DFT results

* Ta7Cr (Cmmm): HSE06 ΔH<sub>f</sub> 0.14 eV atom⁻¹
* Tl<sub>3</sub>CuP<sub>2</sub>Te<sub>2</sub> (P-4m2): PET-MAD-S 1.6 (machine-learned potential) (remark: without LO-TO splitting) ω<sub>max</sub>(Γ) 270 cm⁻¹
* Ru<sub>3</sub>Si (Fm-3m): PBEsol magnetic moment 0.39 μB/atom
* CdAg<sub>2</sub>SiSe<sub>3</sub>Te (Cm): HSE06 unit-cell edge length a 8.509 angstrom, b 8.344 angstrom, length of lattice vector c 7.431 angstrom, density ρ 5.481 g/cm3, average nearest-neighbor distance 2.461 angstrom, conventional unit cell angle β 124.1 °
* InZnZr<sub>2</sub> (P4/mmm): r2SCAN average volume per atom 20.1 Å³ per atom
* Sn<sub>13</sub>C (I-4m2): PBEsol average volume per atom 31.7 Å³ per atom
* PbSnMg<sub>6</sub>NF (F-43m): PBEsol ΔH<sub>f</sub> -0.72 eV atom⁻¹
* stannite ZnAg<sub>2</sub>SiS<sub>4</sub>: PET-OMat-S (machine-learned potential) ΔH<sub>f</sub> -0.48 eV atom⁻¹
* ScZr4TaSi4 (P4/m): PBEsol ΔH<sub>f</sub> -0.90 eV atom⁻¹
* AuK<sub>5</sub>Br<sub>4</sub> (C2/m): PET-OMAD-S (machine-learned potential) bulk modulus 15 GPa
* InMgBa<sub>4</sub> (P4/mmm): HSE06 (remark: without LO-TO splitting) ω<sub>max</sub>(Γ) 161 cm⁻¹
* Al<sub>3</sub>BP<sub>4</sub> (Pmm2): r2SCAN lowest optical-branch frequency at the BZ center (negative for an imaginary mode) 131.1 cm⁻¹, mean phonon thermal conductivity κ<sub>ph</sub> at a temperature of 300 K 51.50 W/(m·K), average κ<sub>L</sub> at room temperature (isotopically pure) 51.70 W/(m·K)
* CsTaN2 (Fd-3m), on the lattice of CsVN2: PBEsol lowest optical-branch frequency at the BZ center (negative for an imaginary mode) -347.5 cm⁻¹
* TlCl2Br (Cm): HSE06+BSE binding energy of the lowest Q = 0 exciton 0.847 eV, lowest optically allowed excitonic transition energy 2.250 eV
* Ga<sub>4</sub>Ca<sub>2</sub>Se<sub>7</sub>S (Pm): r2SCAN ε(0) 11.9
* Ru<sub>4</sub>VSc<sub>3</sub> (P4/mmm): LAK ΔH<sub>f</sub> -0.59 eV atom⁻¹
* WRu2Ni (P4/mmm): HSE06 average volume per atom 13.1 Å³ per atom
* Cd<sub>3</sub>As<sub>2</sub>O<sub>8</sub> (P-1): MACE-MPA-0 (machine-learned potential) lowest optical-branch frequency at the BZ center (negative for an imaginary mode) -47.89 cm⁻¹
* OsK<sub>2</sub>O<sub>2</sub>Br<sub>2</sub>Cl<sub>2</sub> (Fmmm): LDA (remark: doubtful: the cell and its end members may not have kept one structure) K<sub>2</sub>OsO<sub>2</sub>Cl<sub>4</sub>–K<sub>2</sub>OsO<sub>2</sub>Br<sub>4</sub> mixing energy (I4/mmm endmembers as reference) 0.540 meV per atom
* CuNiSr<sub>2</sub>As<sub>2</sub> (P-6m2): GAM average volume per atom 23.3 Å³ per atom
* Hf2IrAl3 (R-3m): r2SCAN resistivity ρ at 300 K 24.3 uOhm cm
* In<sub>2</sub>ZnAu<sub>2</sub>Se<sub>4</sub>S (Cm): PBEsol average volume per atom 25.3 Å³ per atom
* ordered In0.5Al0.25Ga0.25Te0.5Se0.5 (#1): r2SCAN average volume per atom 30.1 Å³ per atom
* Ra<sub>2</sub>NaO<sub>6</sub>I (Fm-3m): PET-MAD-S 1.6 (machine-learned potential) bulk modulus 72 GPa